the dissociation of adsorbed N2H4 into 2 adsorbed NH2 on Mo(110) at a Cp precoverage of 2.3 nm⁻² (1.75 nm² cell) was studied in harmonic transition-state theory on optB88-vdW//rev-vdW-DF2 (remark: the same calculation in rev-vdW-DF2 missed its lab check on clean surfaces' barriers; any barrier to entering the layer is left out), where its log10 of the reaction probability per collision from the gas (300 °C, if the layer doesn't block it) equals 0.0.

the reaction O2* → 2 O* on Ir(111) precovered with 1.9 (MeCp) per nm² (1.61 nm² cell) was studied in harmonic transition-state theory on r²SCAN+rVV10//rev-vdW-DF2 (remark: the same calculation in rev-vdW-DF2 missed its lab check on clean surfaces' barriers; any barrier to entering the layer is left out), where its log10 of the reaction probability per collision from the gas (300 °C, if the layer doesn't block it) equals 0.0.

Within harmonic transition-state theory on optB88-vdW//rev-vdW-DF2, the reaction Ru(Me-amd)2(CO)2* → Ru(Me-amd)2(CO)* + CO* on Ru(0001) precovered with 10.1 H per nm² (1.59 nm² cell, Me-amd: N,N'-dimethylacetamidinate) (remark: the same calculation in rev-vdW-DF2 missed its lab check on clean surfaces' barriers; the search may have missed a lower arrangement of the layer; any barrier to entering the layer is left out; may be too fast, as any rise to the separated fragments isn't counted) is found to have a log10 of the reaction probability per collision from the gas (300 °C, if the layer doesn't block it) of 0.0.

CH3OH(ads) → CH3O(ads) + H(ads) on Rh(111) at a CH2CHCH2 precoverage of 3.0 nm⁻² (1.01 nm² cell) was studied in harmonic transition-state theory on r²SCAN+rVV10//rev-vdW-DF2 (remark: the same calculation in rev-vdW-DF2 missed its lab check on clean surfaces' barriers; any barrier to entering the layer is left out; the slab's lower magnetic state isn't used), where its log10 of the reaction probability per collision from the gas (300 °C, if the layer doesn't block it) equals -2.5.